Calculated properties

## BC$_{6}$N (space group R3m)
AFQMC on cohesion (against r2SCAN) results
change in cohesive energy on going from DFT to auxiliary-field QMC: 0.01 eV per atom

## GeTeS$_{4}$ (space group P1)
r2SCAN+rVV10 results
formation energy: -0.15 eV per atom

## MgNiFeRuO6 (space group R3)
HSE06 results
calculated band gap: 2.16 eV

## WSi3 (space group Fddd)
r2SCAN results
net magnetic moment μ: 0.00 μB/atom

## CaFeNiP$_{2}$ (space group I$\bar{4}$m2)
r2SCAN results
calculated band gap: 0.00 eV

## HfGeAs$_{2}$ (space group Cmc2$_{1}$)
r2SCAN+rVV10 results
formation energy: -0.36 eV per atom

## Mo$_{2}$O$_{3}$ (space group R$\bar{3}$c), (10$\bar{1}$4) surface
r2SCAN results
surface formation energy: 2.28 J/m2

## post-spinel LiMn$_{2}$O$_{4}$
r2SCAN+U results
highest magnetic moment on any atom: 3.31 Bohr magnetons
spontaneous magnetization: 1.22 T
FM stabilisation energy against the most favourable competing order: 3 meV per magnetic atom